Calculated properties

Crystal & Symmetry & System & Method & Remark & Result \\
\hline
a single Ti adatom at an A step (with a square microfacet) of Pt(111) & - & - & transition-state theory on r²SCAN+rVV10 with PBEsol's prefactor & this method missed its lab check on barriers; the program warned about an electronic state; the slab's magnetism may be an artefact & downhill hop rate across the step edge, per path, 25 °C 0.0093 s⁻¹; downhill hop rate across the step edge, per path, 100 °C 7.8 s⁻¹; downhill hop rate across the step edge, per path, 250 °C 17000 s⁻¹; downhill hop rate across the step edge, per path, 400 °C 1.2e+06 s⁻¹ \\
short-circuited Mo(110)/wurtzite Al$_{0.67}$Sc$_{0.33}$N(0001)/Mo(110) capacitor & - & 8 cation planes thick, ordered alloy with zigzag chains of the rarer cation, bcc Mo strained to fit the film, single domain, with 1/3 O added for each outermost cation at its top interface, polarized toward the top interface, at the interface that the polarization points away from & r²SCAN+rVV10 & not checked against measurements; an interface reacted & N$_{contacts}$/A for N(film)–Mo(electrode) 19.3 per nm²; shortest distance from a film nitrogen atom to an electrode molybdenum atom 2.06 angstrom; mean contact distance d(N_film–Mo_electrode) 2.33 angstrom; N$_{contacts}$/A for Al(film)–Mo(electrode) 13.3 per nm²; shortest distance from a film aluminum atom to an electrode molybdenum atom 2.66 angstrom; mean contact distance d(Al_film–Mo_electrode) 2.92 angstrom \\
aqueous oxidation of the Ge-Si bond in GeH(SiH$_3$)$_2$-SiH$_3$, a cluster model of SiGe, by peracetic acid with HF & - & 3 further explicit waters, etchant at 1 mol/L, its parts already together, one-step oxidation & ωB97M-V/C-PCM//B3LYP-D4 & this method missed its lab check; the change with temperature is unreliable; ωB97M-V's barriers for Ge and SiGe are far above those from measured etch rates & per-bond log10 TST rate (rate in s⁻¹) for 1 M preassociated etchant at T = 80 °C -7.7 \\
a Si dangling bond (backed by three O) with added Cl near the interface of SiO2 on Si0.75Ge0.25(001) strained to Si & - & 3.6 Å into the amorphous SiO2 from interface 2 & DFT-r2SCAN & one site in one model; the site was built around H, so may be tight; a lower structure may be missing; not checked against measurements & binding energy of Cl relative to a free Cl atom (positive if bound), charge state 0 before and after binding 5.01 eV; binding energy with respect to free atomic chlorine (positive if favorable) for a Fermi level at the Si$_{0.75}$Ge$_{0.25}$ valence band edge 5.01 eV; energy gain on capture of a neutral Cl atom from vacuum (Fermi level at the centre of the Si$_{0.75}$Ge$_{0.25}$ gap, positive if exothermic) 5.01 eV; Cl binding energy E$_b$ (free-atom reference, positive if bound, E$_F$ at the Si$_{0.75}$Ge$_{0.25}$ CBM) 5.01 eV \\
zinc-blende GaP & F-43m & Pt on Ga's site, charge +1, spin 1, about Cs symmetry, nucleus: Pt with 4 P at 2.31 to 2.34 Å, part of the defect and with the most spin & r²SCAN on HSE06 geometries & transition-metal guests' couplings missed their lab check; the ground state is unsure; much of the isotropic part may be the PAW potential's error; the orbital term is left out, and may be large; in a test radical the isotropic part was over 25% off the all-electron value & isotropic ¹⁹⁵Pt hyperfine coupling constant A$_{iso}$ -404 MHz \\
Cl-covered Si$_{0.5}$Ge$_{0.5}$(100) surface (2×1, 1 Cl on each dimer atom) & - & etch step (*Ge)(*Si)(*SiCl)GeCl + H(g) → (*Si)(*SiCl)GeHCl + *Ge• (H• breaking the Ge-Ge back bond), at a site with one Ge that starts bonded to Cl at 2.16, Si at 2.40, Si at 2.47 and Ge at 2.44 Å, whose 2.44 Å bond breaks, 1.22 nm² cell & RPBE//r²SCAN+rVV10 & not checked against measurements; one random arrangement of the alloy & product energy relative to the separated reactants -0.65 eV \\
amorphous InGaZnO_x (In/Ga/Zn molar ratio 4/1/1) & - & Zn atom (bonded to 5 O; to 4 O without the defect; 2.70 Å from the defect) at interstitial H (charge -1; as a hydroxyl; nearest metals Zn at 2.4 Å, In at 2.5 Å, Zn at 2.7 Å, In at 2.8 Å and In at 3.0 Å) & DFT-r2SCAN & such values missed their lab check; a learned potential made the glass; it may ionize in a larger cell; metals trap two of the electrons, and in HSE06 such forms are almost never as stable as charge +1 & ⁶⁷Zn quadrupole coupling constant (C_Q) 8.6 MHz; electric field gradient asymmetry parameter 0.57 \\
ligand swap between (COD)PtH(CH$_3$) and BH$_3$ in the gas phase, forming (COD)PtH$_2$ + BH$_2$CH$_3$ & - & cod: 1,5-cyclooctadiene & ωB97X-D3(BJ) & - & newly formed Pt–H bond distance in product 1 1.59 angstrom; MBO of the newly formed Pt–H bond in product 1 0.91; charge on Pt in the first product from Hirshfeld population analysis 0.17 e; new B–C bond length in the second product 1.56 angstrom; Mayer bond order of the new B-C bond in the second product 1.16; Hirshfeld charge on B in the second product 0.18 e \\
cubic BAs & F-43m & Si on B's site next to Si on B's site, in its lowest form at each charge & DFT-HSE06 & the pair may not be bound; not checked against measurements & relaxation volume of the defect with charge +2, electron chemical potential at the VBM 28.2 Å^3; Ω$_{rel}$ for q = +2 with E$_F$ at the conduction-band minimum 26.1 Å^3; lower bound over defect orientations of the formation energy change per unit tensile biaxial strain in the (001) plane, charge +2, Fermi level at VBM -395 meV/%; largest (most positive) strain derivative of the formation energy among defect orientations, (001) biaxial tension, charge state +2, Fermi level at the valence band maximum -382 meV/%; minimum ∂E$_{form}$/∂ε over orientations, uniaxial tension along [110] with lateral relaxation, charge state +2, Fermi level at E$_v$ -196 meV/%; strain coefficient of the formation energy (tension positive) for uniaxial loading along [110] with free lateral relaxation, most positive over orientations, charge +2, Fermi level at E$_V$ -179 meV/% \\
WSi2 & I4/mmm & interstitial N, most stable site, N next to 2 Si and 2 W & DFT-r2SCAN & - & net Bader charge of nitrogen -2.13 e; volume of the N atom's Bader basin 9.9 Å^3 \\
TMS-functionalized α-cristobalite SiO$_2$(101) with 2.4 O-TMS and 2.4 OH per nm² & - & Hf atom (in a molecule with no bond to the surface; bonded to 4 N) of intact adsorbed Hf(NEtMe)4, coverage 0.61 per nm² & r²SCAN ΔSCF on r²SCAN+rVV10 geometries & its lab check passed, but had no case like this; one of several forms of this termination; its calibration, in a metal, may not carry over; less sure for a transition metal in a compound & binding energy E$_b$ of the hafnium 4f7/2 level with respect to the vacuum level of the surface without adsorbates (calibrated to one measured line) 19.54 eV \\
amorphous Ga-Zn oxide (Ga:Zn = 1:5) & - & O atom (neighbours Ga at 1.89 Å (which has 4 O), Zn at 1.97 Å (3 O), Zn at 2.06 Å (4 O), Zn at 2.28 Å (5 O); 2.22 Å from the defect) at an O vacancy (charge +2; the missing O was bonded to 4 Zn; nearest metals Zn at 2.1 Å, Zn at 2.4 Å, Zn at 2.6 Å, Zn at 3.0 Å and Ga at 3.2 Å), 1 eV broadening, energy scale calibrated to ZnO's measured peak & r²SCAN with half a core hole & not checked against measurements; a learned potential made the glass; includes a lasting rearrangement of the glass & O K-edge XAS peak cross-section (1st of 2 peaks) 1.16 Mb; O K-edge absorption cross section at the 2nd of 2 peaks 0.56 Mb \\
SnO$_2$ (tin dioxide) & #136 & rutile-type structure, in shear on (001) along [010], other stresses relaxed & DFT-r2SCAN & - & strain normal to the shear plane at 21% shear strain -1.1 %; strain normal to the shear plane at 24.5% shear strain -1.6 %; strain normal to the shear plane at 28% shear strain -2.2 %; strain normal to the shear plane at 31.5% shear strain -2.9 %; strain normal to the shear plane at 35% shear strain -3.9 %; strain normal to the shear plane at 35.9% shear strain -4.4 % \\
glassy Ga$_2$O$_3$ & - & Ga atom (bonded to 4 O; to 5 O without the defect; 2.47 Å from the defect) at an O vacancy (charge 0; the missing O was bonded to 4 Ga; nearest metals Ga at 1.2 Å, Ga at 1.7 Å, Ga at 2.2 Å, Ga at 2.5 Å and Ga at 3.5 Å) & HSE06 on r²SCAN geometries & such values missed their lab check; a learned potential made the glass & ⁷¹Ga C_Q -23.5 MHz \\
rhombohedral BaTiO3 & R3m & Y on Ti's site & DD-RSH-CAM & - & nearest-neighbour Y–O distance, charge state +1 2.15 angstrom; yttrium displacement from the lattice site in the +1 charge state 0.20 angstrom; nearest-neighbour Y–O distance, charge state -1 2.18 angstrom; yttrium displacement from the lattice site in the -1 charge state 0.13 angstrom \\
a shorted capacitor of polar (Pca21) Hf0.5Zr0.5O2 (111) between Ir(111) electrodes & - & 6 cation planes thick, ordered alloy, fcc Ir strained to fit the film, abrupt single-domain model, polarization counted from cubic fluorite, polarized from bottom to top, with one O vacancy in the outermost layer at the bottom interface, one per 45 Å², neutral cell & PBEsol on r²SCAN+rVV10 geometries & not checked against measurements & uncorrected energy cost of creating a vacancy, taking O$_2$ at 0 K as the reference state 2.73 eV \\
amorphous In-Ga-Zn oxide (In:Ga:Zn = 1:2:1) & - & interstitial H (charge 0; as H on metal; nearest metals Zn at 1.7 Å, Ga at 2.3 Å, Ga at 2.6 Å, Ga at 2.9 Å and Ga at 3.0 Å) & DFT-HSE06 & not checked against measurements; a learned potential made the glass & energy of this form relative to the mean of the charge states either side, positive when it is never stable, counting only the hydride at -1 2.12 eV \\
InAl$_3$As$_4$ & #215 & substitutional Sr on the Al site, an ordered alloy & DFT-HSE06 & not checked against measurements & ZPL of the conduction-band-to-defect transition (initial charge state 0) 1.69 eV; Franck-Condon shift d$_{FC}$ for capture of an electron by a center of charge 0 0.21 eV; mean phonon energy ħω for electron capture at q = 0 26 meV; configuration-coordinate crossing-point barrier for electron capture by the 0 charge state 2.63 eV; vertical emission energy for radiative electron capture by the 0 state 1.48 eV; photoluminescence linewidth at room temperature for recombination of a conduction-band electron with the defect in charge state 0 0.25 eV \\
Al$_2$O$_3$ on (001) silicon & - & Si atom (bonded to 1 O at 1.63 Å and 3 Si at 2.35 to 2.43 Å; 3.5 Å from the defect's centre; 0.7 Å into the Si from the interface) at an O vacancy with added 2 H (charge +2; 1.0 Å into the amorphous Al2O3 from the interface) in a stack & PBEsol ΔSCF on HSE06 geometries & atoms' shifts narrowly missed their lab check; one small model of the interface; includes a wider rearrangement of the stack; the passivant doesn't stay bonded at the defect; the frozen core made Si's shifts 12% too large in test molecules & Si 2p core-level shift relative to the same atom in the defect-free structure -1.41 eV; initial-state component of the Si 2p CLS vs. the same atom in the defect-free cell -1.24 eV; final-state (screening) contribution to the Si 2p binding energy shift relative to the same atom in the defect-free structure -0.17 eV \\
amorphous InGaZnO_x (In/Ga/Zn molar ratio 2/3/1) & - & O atom (bonded to 1 In and 2 Ga; 2.94 Å from the defect) at an O vacancy holding one H (charge -1; as H on metal; the missing O was bonded to 3 In; nearest metals In at 1.8 Å, In at 2.3 Å, In at 2.5 Å, Zn at 2.9 Å and Ga at 3.0 Å) & LAK on r²SCAN geometries & such values missed their lab check; a learned potential made the glass; metals trap two of the electrons, and in HSE06 such forms are almost never as stable as charge +1 & ¹⁷O QCC (C_Q) 5.62 MHz \\
H-covered Si(110) with one adatom bound to each topmost Si & - & etch step (*Si)(*SiH)2Si(NH2) + H2O(g) → (*Si)(*SiH)Si(NH2)(OH) + *SiH2 (H2O breaking the Si-Si chain bond), 1.25 nm² cell & r²SCAN+rVV10 & its k-points omit Γ, so the gap may be too wide & computed band gap of the thin slab before the reaction step, including surface states 2.07 eV; computed thin-slab bandgap (transition state, surface states included) 2.02 eV; computed gap between the highest occupied and lowest unoccupied levels of the thin slab with adsorbed products, including surface states 2.02 eV \\
SiH3(NiPr2) adsorbed on amorphous HfO2 with 6.7 F per nm² & - & coverage 0.84 per nm², intact & ωB97M-V//r²SCAN+rVV10 & not checked against measurements; one small patch, and a learned potential made the glass; the surface is metastable, as it has a lower form & adsorption energy, defined as E(adsorbate/surface) − E(surface) − E(free adsorbate) -1.34 eV \\
O vacancy near the SiO$_2$/GaN interface, polar faces of GaN & - & 1.1 Å into the amorphous SiO2 from interface 2, the N face, (000-1), of GaN against SiO2, total charge 0, reaction: Si-Si + a free H atom → Si• + H-Si, or a bridge of H & DFT-HSE06 & one path at one site in one model; not checked against measurements & initial-state energy referenced to the neutral site and a free hydrogen atom 0.01 eV; E$_{TS}$ vs. neutral site + free H atom 0.68 eV; ΔE$_{FS}$ vs. the neutral site and an isolated H atom -1.05 eV \\
ZnO (zinc oxide) & - & substitutional As on the Zn site, net spin 0 μB at charge +3 and 1 μB at charge +2 & DFT-r2SCAN & one charge is never the lowest (negative U) & mass-weighted lattice relaxation ΔQ between the +3 and +2 charge states 2.12 amu^½ Å; maximum ionic displacement between the +3 and +2 charge states 0.17 angstrom \\
rearranged amorphous Al$_2$O$_3$ with F & - & one impact of a neutral 35 eV Ar atom, incident along the normal, on a line that passes 1.32 Å from F 0.7 Å above the top and 1.45 Å from Al 0.5 Å below the top, slab at 0 K & r²SCAN molecular dynamics & one trajectory, not a mean; a learned potential made the glass & residual kinetic energy of the retained atoms when the run ends at 232 fs 11.32 eV; net potential energy gained by the end of the 232 fs simulation 11.97 eV; energy dissipated by the damping representing the surrounding solid by the end of the 232 fs run 8.84 eV \\
Y-P co-doped m-Hf$_{0.5}$Zr$_{0.5}$O$_2$ (P21/c), 3.12 cat% Y and 3.12 cat% P & - & stress-free, one quasi-random Hf15Zr15YPO64 cell & r²SCAN+rVV10 & - & effective CN of P 4.0; mean bond length at P sites 1.560 angstrom; effective CN of O 3.2; mean bond length at O sites 2.095 angstrom \\
F⁻ attack on SiH$_3$-OH with Si–O bond breaking in aqueous medium & - & 3 further explicit waters, etchant at 1 mol/L, associative path & DLPNO-CCSD(T)/CBS//B3LYP-D4 plus ωB97M-V/SMD solvation & this method missed its lab check; rough, as its top isn't a saddle & log10 of the Eyring rate constant per bond (s⁻¹) at 25 °C and 1 M etchant -1.7 \\
gas-phase protolysis of the titanium complex Ti(N(CH$_3$)$_2$)4 by H$_2$O$_2$ to give Ti(N(CH$_3$)$_2$)3(OOH) + HN(CH$_3$)$_2$ & - & - & PW6B95-D3(BJ)//ωB97X-D3(BJ) & the same calculation in ωB97M-V missed its lab check on activation energies; part of the path wasn't followed, so the barrier may be higher & ΔH‡(298 K) relative to separated reactants on the singlet surface -21.4 kJ/mol \\
glassy InGaZnO$_4$ & - & H atom (neighbours Ga at 1.67 Å (which has 4 O), Zn at 1.72 Å (3 O); nearest O at 2.51 and 2.58 Å) at interstitial H (charge -1; as H on metal; nearest metals Ga at 1.7 Å, Zn at 1.7 Å, Zn at 2.7 Å, Ga at 3.3 Å and Ga at 3.3 Å) & LAK on r²SCAN geometries & such values missed their lab check, which had only other elements; a learned potential made the glass; usually not the lowest form at this charge; includes a lasting rearrangement of the glass & C_Q (e²qQ/h) of ²H 0.085 MHz; electric field gradient asymmetry parameter 0.16 \\
Ge (germanium) & #194 & hexagonal-diamond structure, in tension along [0001], other stresses relaxed & DFT-r2SCAN & - & volumetric strain at a tensile strain of 1% 0.8 %; volumetric strain at a tensile strain of 2.5% 2.0 %; volumetric strain at a tensile strain of 5% 4.1 %; volumetric strain at a tensile strain of 7.5% 6.2 %; volumetric strain at a tensile strain of 10% 8.5 %; volumetric strain at a tensile strain of 12.5% 10.6 % \\
the reaction Al(Me-amd)I2* → Al(Me-amd)I* + I* on Al/Cu-terminated θ-CuAl2(101) & - & Me-amd: N,N'-dimethylacetamidinate & optB88-vdW//rev-vdW-DF2 & the same calculation in rev-vdW-DF2 missed its lab check; the saddle has no imaginary mode on a rigid slab & activation barrier relative to the adsorbed reactant 0.08 eV; energy of the activated complex relative to the reactant in the gas phase -1.75 eV \\
gas-phase ligand exchange between TaHF$_4$ and BH$_3$ to form TaH$_2$F$_3$ and BH$_2$F & - & - & collision-limit rate theory on PBE0-D3(BJ)//ωB97X-D3(BJ) & not checked against measurements; no saddle was found, and the real rate may be far lower; the pair may be trapped as a complex & log10 rate constant (upper bound, cm3 molecule-1 s-1, 100 °C, high-P limit) -13.3; log10 rate constant (upper bound, cm3 molecule-1 s-1, 200 °C, high-P limit) -12.3; log10 rate constant (upper bound, cm3 molecule-1 s-1, 300 °C, high-P limit) -11.6; log10 rate constant (upper bound, cm3 molecule-1 s-1, 400 °C, high-P limit) -11.2 \\